First-principles data

amorphous SiO2 with 4.1 OH per nm², reaction (O)2GaMe* + H2O → (O)2Ga(OH)* + CH4 (co-reactant's ligand exchange; following O-H* + GaMe3 → O-GaMe2* + CH4 and then O-H* + O-GaMe2* → (O)2GaMe* + CH4; the grafted Ga is bonded to two O of the surface), 1.45 nm² cell
functional: transition-state theory on HSE06-D3(BJ)//r2SCAN+rVV10
remark: r2SCAN+rVV10 missed its lab check on barriers; one patch of a glass that a learned potential made
log10 of the rate of crossing the barrier in s⁻¹ (from the gas at 1 Torr, per free site, 200 °C): -5.2
log10 of the rate of crossing the barrier in s⁻¹ (from the gas at 1 Torr, per free site, 300 °C): -3.9
log10 of the rate of crossing the barrier in s⁻¹ (from the gas at 1 Torr, per free site, 400 °C): -2.9
log10 of the rate constant of crossing the barrier in s⁻¹ (from the adsorbed state, 100 °C): -8.9
log10 of the rate constant of crossing the barrier in s⁻¹ (from the adsorbed state, 200 °C): -4.3
log10 of the rate constant of crossing the barrier in s⁻¹ (from the adsorbed state, 300 °C): -1.3